| Formula | System | Functional | Remark | Result |
|---|---|---|---|---|
| dissociation of Ru(acac)(CO)2* into Ru(CO)2* and acac* on the Ru(10-15) surface | acac: acetylacetonate | RPBE//rev-vdW-DF2 | the barrier may be too low, as DFT didn't follow the whole path | forward barrier E_a,fwd, referenced to the adsorbed reactant 0.22 eV |
| the reaction CH3CH2I* → CH2CH2I* + H* on Ir(111) precovered with 1.9 (EtCp) per nm² | 1.61 nm² cell | rev-vdW-DF2 | this method missed its lab check on clean surfaces' barriers; further bonds break past the saddle | forward barrier E_a,fwd, referenced to the adsorbed reactant 0.30 eV; reverse E_a relative to isolated adsorbed products 0.26 eV |
| the reaction Rh(CH2CHCHCH2)(Cp)* → Rh(Cp)* + CH2CHCHCH2* on Rh(211) precovered with 1.7 (Cp) per nm² | 1.78 nm² cell | r2SCAN+rVV10//rev-vdW-DF2 | the same calculation in rev-vdW-DF2 missed its lab check on clean surfaces' barriers; the layer rearranges into a higher form than its reference, and a lower one may exist; the search may have missed a lower arrangement of the layer; the slab's lower magnetic state isn't used | forward barrier E_a,fwd, referenced to the adsorbed reactant 0.36 eV; E_TS relative to the gas-phase reactant -2.97 eV; change in apparent activation energy relative to the clean surface, both measured from the gas phase 1.33 eV |
| dissociation of adsorbed MoCl4 into adsorbed MoCl3 and Cl on Si-precovered Mo(321) (5.4 Si atoms per nm²) | slab cell with a surface area of 1.11 nm² | RPBE//rev-vdW-DF2 | it may split as it lands; the top lies below the separated reactants or products | forward barrier E_a,fwd, referenced to the adsorbed reactant -0.01 eV |